Formula, Symmetry, System, Method, Result
MnP-type cobalt arsenide, -, "(011) face, slab: large", r²SCAN, meta-GGA (r2SCAN) adsorption energy for *H -0.18 eV; ΔE_CO* (r2SCAN) -1.32 eV; r2SCAN adsorption energy of H relative to that of CO 1.14 eV
Co5Ir2Pd8, P-1, "(212) surface, slab: large", r²SCAN, meta-GGA (r2SCAN) adsorption energy for *H -0.68 eV; ΔE_OH* (r2SCAN) -0.58 eV; r2SCAN adsorption energy of H relative to that of OH -0.10 eV
Ag₂Pt₆CaNaB₂, "P6/mmm, hexagonal", "(0001) face, slab: large", r²SCAN, meta-GGA (r2SCAN) adsorption energy for *H -0.42 eV; meta-GGA (r2SCAN) adsorption energy for *S -1.29 eV; r2SCAN-calculated ΔΔE_ads(H − S) 0.87 eV
FeSi-type cobalt monogermanide, -, "(110) face, slab: large", r²SCAN, meta-GGA (r2SCAN) adsorption energy for *H -0.32 eV; meta-GGA (r2SCAN) adsorption energy for *S -1.31 eV; r2SCAN-calculated ΔΔE_ads(H − S) 0.99 eV
Zr₃YN₄, "Pm-3m, cubic", (100) face, r²SCAN, meta-GGA (r2SCAN) adsorption energy for *H -0.58 eV
Rh4CuCd5, P4/m, "(130) surface, slab: large", r²SCAN, meta-GGA (r2SCAN) adsorption energy for *H -0.74 eV; ΔE_CH₃* (r2SCAN) 0.61 eV; r2SCAN adsorption energy of H relative to that of CH₃ -1.35 eV
Ni3Pt5, P-1, "(001) surface, slab: large", r²SCAN, meta-GGA (r2SCAN) adsorption energy for *H -0.24 eV; meta-GGA (r2SCAN) adsorption energy for *S -0.97 eV; r2SCAN-calculated ΔΔE_ads(H − S) 0.73 eV
PdPt3Pb4, P-3m1, "(10-10) surface, slab: large", r²SCAN, meta-GGA (r2SCAN) adsorption energy for *H -0.36 eV; meta-GGA (r2SCAN) adsorption energy for *S -0.41 eV; r2SCAN-calculated ΔΔE_ads(H − S) 0.04 eV